[HSE06 on r²SCAN geometries] amorphous InGaZnO4 with a low mass density of 4.75 g cm⁻³, In atom (bonded to 5 O; 2.51 Å from the defect) at interstitial H (charge -1; as a hydroxyl; nearest metals In at 2.5 Å, Zn at 2.5 Å, In at 2.8 Å, Ga at 2.9 Å and In at 3.0 Å) (remark: such values missed their lab check, which had only other elements; a learned potential made the glass; metals trap two of the electrons, and in HSE06 such forms are almost never as stable as charge +1): C_Q (e²qQ/h) of ¹¹⁵In = 199 MHz